amorphous SiO$_{2}$ surface bearing 4.1 OH groups per nm², reaction [C5H9O2]* + Mo(CO)6 → [C5H9O2]Mo(CO)5* + CO at a full inhibitor layer of pivalic acid (bound by tBuCOOH + OH* → C5H9O2* + H2O; 2.8 per nm²), 1.45 nm² surface unit cell | HSE06-D3(BJ)//r²SCAN+rVV10 (remark: not checked against measurements; one patch of a glass that a learned potential made; the slab has a lower form) | transition-state energy relative to the separated reactants: 0.90 eV | energy barrier with respect to the adsorbed state: 1.47 eV | reaction energy from the separated reactants to the adsorbed products: 0.57 eV | energy of the separated products relative to the separated reactants: 0.54 eV